The (11-20) surface of B2NP (R3m) (8.7 Å film) was studied in LAK, where its ionization potential (IP) equals 5.01 eV.

Hf2TiN3 (#71) was studied in LDA, where its electronic density of states near the Fermi level (within about 0.4 eV) equals 0.366 states/eV per atom.

Neutral S on the Se site in TiMoS2Se2 (#187) (24-site supercell) was studied in GFN1-xTB (tight binding) (remark: doubtful: it relaxed to a cell whose proportions differ from the given one's by over 8%), where its electronic density of states near the Fermi level (within about 0.4 eV) equals 0.556 states/eV per atom.

Within PBEsol, Ga2Al2Se3S3 (#8) is found to have a volumetric mass density of 4.295 g/cm³, a mean nearest-neighbour distance of 2.375 Å, an a-axis lattice constant of 15.58 Å, a lattice parameter b of 3.713 Å, a cell parameter along the c axis of 7.201 Å and a conventional unit-cell parameter β of 102.3 °.

Within PBE+D3(BJ), a 2D sheet of HfPt2S6 (#12) (2-layer slab) is found to have a mean nearest-neighbour distance of 2.413 Å, a thickness between the outermost atoms of 8.654 Å and an avg. interlayer spacing of 5.412 Å.

Within PBE, Mn2ZnAl(110) (#123) (5.8 Å thick) is found to have an electronic density of states near the Fermi level (within about 0.2 eV) of 0.737 states/eV per atom, a spin polarization near E_F of -18.77 % and a largest on-site spin moment of 3.308 μ_B.

The (100) surface of WMo5 (P2/m) (10.8 Å film) was studied in r2SCAN, where its electronic density of states near the Fermi level (within about 0.2 eV) equals 0.585 states/eV per atom.

Cd2SeS (P-4m2) was studied in r2SCAN, where its enthalpy of mixing ΔH_mix from the F-43m end members CdSe and CdS equals 5.623 meV/atom.

When ZrO2 (monoclinic, P21/c) is measured, the mean surface energy is 1.9 J/m² (surface enthalpy, derived from calorimetric data). Within PBEsol, ZrO2(100) (#29) (7.9 Å thick) (remark: doubtful: the cells may differ in a second way, such as a distortion that only some of them made, so their differences needn't come from the stated change) is found to have a surface energy σ of 1.36 J m-2.

Within PBEsol, Sr-site Sc in SrCdF4 (#166) (1 out of 4) is found to have an a-axis lattice constant of 3.902 Å, a cell parameter along the c axis of 19.30 Å, an average nearest-neighbor distance at the 8-coordinate dopant site of 2.170 Å and a ΔV_atom/V_atom of -1.898 %.

Pb4SSeTe2 (#2) was studied in PBEsol, where its a-axis lattice constant equals 4.399 Å, its lattice parameter b equals 7.612 Å, its cell parameter along the c axis equals 7.618 Å, its volumetric mass density equals 8.251 g/cm³, its mean nearest-neighbour distance equals 3.049 Å and its average distance from Pb to its 6 nearest neighbors equals 3.113 Å.

NaAgCo2O4 (#2) was studied in r2SCAN, where its volume per atom equals 9.9 Å³ per atom.

Experimentally, Si0.4Ge0.6 (alloy, amorphous) has an optical gap of 1.41 eV (film, hydrogenated alloy). Ge3Si2 (#8) was studied in r2SCAN, where its calculated max. energy gap near E_F equals 0.619 eV and its calculated occupied-unoccupied gap equals 0.619 eV.

C-site B in Si2CGe (#156) (1 out of 9) was studied in vdW-DF-cx (remark: doubtful: it includes the strain energy of another functional's geometry), where its substitutional energy equals -1.54 eV.

A neutral Mg-on-Mn antisite in Li2MgMn3O8 (R-3m) (56-atom cell) was studied in PBE, where its average outward breathing displacement of the defect's nearest neighbours equals 0.143 Å and its greatest distance moved by any host atom equals 0.163 Å.

A neutral vacant Zn site (site 3 of 3) in MgZn2O3 (#10) (vs. pure elements, 48 atoms/cell) was studied in PBE, where its ΔE_f equals 3.90 eV.